Within r2SCAN, Co_Ni at the Σ7 (321)[-111] STGB in CsCl-type NiAl (segregant areal density 1.09 nm^-2) (remark: not checked against measurements) is found to have an E<sub>seg</sub> (best site, relative to the matching site in bulk NiAl, negative if bound) of -0.05 eV.